Calculated properties

crystal	space group	system	method	remark	result
F$_{4}$LaRb	R$\bar{3}$m, #166	element: F, temperature: 800, vacancies: 0	PET-MAD corrected by r2SCAN+U, by classical dynamics	from a line fitted to a curved Arrhenius plot	activation energy of fluorine self-diffusion in the defect-free crystal from molecular dynamics with a DFT-corrected interatomic potential 0.54 eV
BaCuF$_{6}$Li	P312, #149	-	PET-OMat corrected by r2SCAN+U, by classical dynamics	from simulated cells that differ widely	activation energy of fluorine self-diffusion in the defect-free crystal from molecular dynamics with a DFT-corrected interatomic potential 1.34 eV; log₁₀ of the MD-simulated 800 K F self-diffusivity D* (defect-free lattice, DFT-corrected machine-learning potential, may be an upper limit) -7.41 cm²/s; log F-ion conductivity (or upper bound) of the defect-free crystal at 800 K -2.28 log₁₀ of S/cm